Calculations on a neutral H interstitial in Cs5F4Cl (No. 12) (supercell size: 30 atoms, reference: pure elements) with PBEsol (remark: doubtful: the cell's symmetry or starting geometry may have kept it from a lower structure) yield a formation enthalpy of 2.9 eV.
Calculations on a neutral C interstitial in Ta4CrFe3 (No. 123) (supercell size: 32 atoms, reference: pure elements) with r²SCAN+rVV10 yield a formation enthalpy of -0.7 eV.
Calculations on the neutral O vacancy (site 4 of 5) in Ba2OsHO6 (No. 8) (supercell size: 30 atoms, reference: pure elements) with PBEsol (remark: not the ground state; doubtful: the cell isn't fully relaxed) yield a formation enthalpy of 3.4 eV.
With TM, we obtain for the neutral As vacancy (site 2 of 3) in Y6PAs5 (No. 12) (supercell size: 36 atoms, reference: pure elements) (remark: doubtful: it includes the strain energy of another functional's geometry) a formation enthalpy of 3.4 eV.
With SCAN, we obtain for the neutral Hf vacancy in Hf3Ni4Si2 (No. 157) (supercell size: 27 atoms, reference: pure elements) (remark: doubtful: it includes the strain energy of another functional's geometry) a formation enthalpy of 3.8 eV.
Calculations on a neutral P vacancy (site 2 of 3) in Ga8P7As (Fmm2) (32-atom cell, from the pure elements) with PET-OMAD-S (machine-learned potential) yield a formation enthalpy of 3.0 eV.
With rMS-RPBEl, we obtain for the neutral Ni vacancy (site 3 of 4) in Ca3Ni8In (No. 160) (supercell size: 36 atoms, reference: pure elements) (remark: doubtful: it includes the strain energy of another functional's geometry) a formation enthalpy of 1.3 eV.
With PBEsol, we obtain for the neutral Hf vacancy (site 1 of 2) in Hf6C5O (No. 12) (supercell size: 36 atoms, reference: pure elements) a formation enthalpy of 7.0 eV.
With MACE-MPA-0 (machine-learned potential), we obtain for a neutral H interstitial in CrI3 (No. 162) (24-atom supercell, Cr-rich conditions) (remark: doubtful: it includes the strain energy of another functional's geometry) a formation enthalpy of 1.0 eV.
With PBEsol, we obtain for the neutral Si vacancy in ScHf5Si4 (No. 83) (supercell size: 40 atoms, reference: pure elements) a formation enthalpy of 3.5 eV.
Calculations on the neutral Sr vacancy in Sr2La4Sn3O2 (No. 139) (supercell size: 33 atoms, reference: pure elements) with PET-OMAD-S+D3(BJ) (machine-learned potential) yield a formation enthalpy of 3.5 eV.
Calculations on neutral interstitial Hf in vacancy-ordered double perovskite Rb2HfCl6 (supercell size: 36 atoms, reference: pure elements) with r²SCAN (remark: doubtful: it includes the strain energy of another functional's geometry) yield a formation enthalpy of 4.3 eV.
With PBEsol, we obtain for the neutral Cd vacancy in ilmenite CdSnO3 (supercell size: 40 atoms, reference: pure elements) a formation enthalpy of 5.8 eV.
With PBEsol, we obtain for neutral interstitial Rh in Mg2RhGa (No. 194) (supercell size: 32 atoms, reference: pure elements) a formation enthalpy of -1.4 eV.
With MS0, we obtain for a neutral Au vacancy in NbAuAl (P63/mmc) (36-atom cell, from the pure elements) (remark: doubtful: it includes the strain energy of another functional's geometry) a formation enthalpy of 2.8 eV.
With HSE06, we obtain for the neutral Sr vacancy in SrNiSi (No. 129) (supercell size: 24 atoms, reference: pure elements) (remark: doubtful: it includes the strain energy of another functional's geometry) a formation enthalpy of 2.6 eV.
With PBEsol, we obtain for the neutral O vacancy (next to 2 Ga and 2 Mg) in Mg2Ga3AlO8 (No. 12) (supercell size: 28 atoms, reference: pure elements) a formation enthalpy of 5.0 eV.
Calculations on a neutral C interstitial in V3P (No. 82) (supercell size: 32 atoms, reference: pure elements) with PET-OMat-S (machine-learned potential) yield a formation enthalpy of 1.0 eV.
With MACE-MPA-0 (machine-learned potential), we obtain for a neutral Ag antisite on the Co site in Co4AgSe8 (No. 119) (supercell size: 26 atoms, reference: pure elements) a formation enthalpy of 1.5 eV.
Calculations on the neutral Rh vacancy (site 3 of 4) in Ru2Rh9Pt (No. 123) (supercell size: 48 atoms, reference: pure elements) with PET-OMat-S (machine-learned potential) yield a formation enthalpy of 2.2 eV.
With PET-OMat-S (machine-learned potential), we obtain for the neutral Ag vacancy (site 1 of 3) in LaAg6Al6 (No. 12) (supercell size: 26 atoms, reference: pure elements) a formation enthalpy of 0.7 eV.
Calculations on a neutral La vacancy (6-fold site) in La5B2N4O2 (P-1) (26-atom cell, from the pure elements) with OFR2 (remark: doubtful: it includes the strain energy of another functional's geometry) yield a formation enthalpy of 2.9 eV.
Calculations on neutral interstitial Mg in MgCu2SiS2Se2 (No. 5) (supercell size: 32 atoms, reference: pure elements) with PBEsol yield a formation enthalpy of 1.0 eV.
With PBEsol, we obtain for a neutral Te vacancy (site 1 of 4) in Pb4SnSeTe4 (I4mm) (30-atom cell, from the pure elements) a formation enthalpy of 1.9 eV.
With HSE06, we obtain for a neutral Bi antisite on the Pd site (11-fold site) in Pd5BiAs (No. 123) (supercell size: 28 atoms, reference: pure elements) (remark: doubtful: it includes the strain energy of another functional's geometry) a formation enthalpy of 2.1 eV.
Calculations on a neutral Ir antisite on the Co site (site 1 of 3) in Mo2Ir3Co3 (No. 6) (supercell size: 32 atoms, reference: pure elements) with PBEsol yield a formation enthalpy of -0.3 eV.
With SevenNet-l3i5 (machine-learned potential), we obtain for the neutral O vacancy (site 2 of 5) in BaUSi2O8 (No. 63) (supercell size: 24 atoms, reference: pure elements) a formation enthalpy of 3.7 eV.
Calculations on a neutral F interstitial in MnTe2S6 (C2/m) (27-atom cell, from the pure elements) with BEEF-vdW (remark: doubtful: it includes the strain energy of another functional's geometry) yield a formation enthalpy of -1.5 eV.
With PBEsol, we obtain for the neutral Ag vacancy (next to 2 S) in Ag2TeS (No. 36) (supercell size: 32 atoms, reference: pure elements) a formation enthalpy of 0.1 eV.
Calculations on the neutral Fe vacancy (site 2 of 4) in Hf3MoFe8 (No. 8) (supercell size: 36 atoms, reference: pure elements) with PBEsol yield a formation enthalpy of 2.9 eV.
With PBEsol, we obtain for a neutral Zn antisite on the Cr site in CrIr2Zn (No. 123) (supercell size: 32 atoms, reference: pure elements) a formation enthalpy of 1.1 eV.
Calculations on the neutral Ca vacancy in Ca2Pt4ZnSn3 (No. 115) (supercell size: 30 atoms, reference: pure elements) with rev-vdW-DF2 (remark: doubtful: it includes the strain energy of another functional's geometry) yield a formation enthalpy of 3.0 eV.